According to r2SCAN molecular dynamics, the recoil ejection of GeCl3 from the surface of clean Ge(100)-p(2×2) buckled-dimer surface after addition of 9.4 Cl atoms per nm² (kick along the outward normal to the group GeCl3 as a whole, which has 1 Ge-Ge bond to the surface and whose Ge lies 1.39 Å below the highest atom, 1.28 nm² cell at 0 K, one trajectory after a recoil of 2.729 eV) (remark: may be off, as the trajectory didn't conserve energy well) has an attractive force drawing GeCl$_{3}$ back to the surface after 34.08 fs of 1.49 eV/Å, an attractive force drawing GeCl$_{3}$ back to the surface after 69.81 fs of 1.51 eV/Å, an attractive force drawing GeCl$_{3}$ back to the surface after 114.46 fs of 1.34 eV/Å, an attractive force drawing GeCl$_{3}$ back to the surface after 185.91 fs of 0.62 eV/Å and an attractive force drawing GeCl$_{3}$ back to the surface after 315.41 fs of 0.24 eV/Å.